DFT results

Formula & Symmetry & System & Functional & Remark & Result \\
\hline
TaNbO4 & P21 & - & DFT-HSE06 & - & formation energy from the elements -2.69 eV atom⁻¹ \\
Mn$_2$Pt$_5$Zn & No. 55 & - & DFT-r2SCAN & - & K$_0$ 208 GPa \\
ScRe$_2$O$_6$ & No. 14 & - & DFT-r2SCAN & - & magnetization M 0.00 μB/atom \\
HfOsSi & No. 189 & - & DFT-r2SCAN & - & shear elastic modulus 128 GPa; Young's modulus 325 GPa \\
VIr$_2$ & No. 123 & - & DFT-r2SCAN & - & formation energy from the elements -0.53 eV atom⁻¹ \\
Er$_2$UCo$_2$ & No. 12 & - & DFT-r2SCAN & - & crystal density 11.69 g/cc; decomposition energy ΔE$_d$ (compound minus competing phases) -8 meV per atom; density of states at the Fermi energy 0.74 per eV per atom \\
Li$_5$GaGe$_2$O$_8$ & No. 9 & pair: Ga Li & a learned potential, in random cells that it relaxed and DFT didn't & - & chemical ordering energy from an ML potential on its own optimized structures, without DFT reoptimization 49 meV per atom \\
Ag$_2$InGaS$_4$ & No. 82 & - & r2SCAN+rVV10 & - & crystal density 4.83 g/cc; decomposition energy ΔE$_d$ (compound minus competing phases) 0 meV per atom; atomisation energy per atom 3.61 eV atom⁻¹ \\
HgSc₁₆Ge₇Se₃₂ & P-43m & - & HSEsol & - & mean atomic volume 25.1 Å³ per atom \\
AgMg$_2$GaTe$_4$ & No. 121 & - & HSEsol & - & magnetization M 0.00 μB/atom \\
Cr$_4$OsGaC$_2$ & No. 187 & - & DFT-PBEsol & - & computed band gap E$_g$ 0.00 eV \\
(001) NiGaAlO$_4$ surface & No. 91 & - & DFT-r2SCAN & - & E$_{surf}$ 1.85 J m⁻² \\
MnZr15O32 & P1 & - & PBE0 & - & crystal density 6.04 g/cc; decomposition energy ΔE$_d$ (compound minus competing phases) 49 meV per atom \\
Ag$_3$InGa$_2$Se$_6$ & No. 82 & Cu$_\text{i}$ & a hydrogen-like model (on r2SCAN+rVV10's band mass) & a hydrogen-like estimate & donor ionisation energy E$_C$ − E$_D$ calculated with DD-RSH-CAM 0.01 eV; distance of the deepest charge transition level from the closer band edge, calculated with DD-RSH-CAM 0.01 eV \\
potassium tetrafluoromanganate(III) & No. 14 & - & DFT-r2SCAN & - & mean atomic volume 14.3 Å³ per atom \\
(100) LiTi$_4$N$_4$ surface & No. 87 & - & DFT-r2SCAN & - & E$_{surf}$ 1.56 J m⁻² \\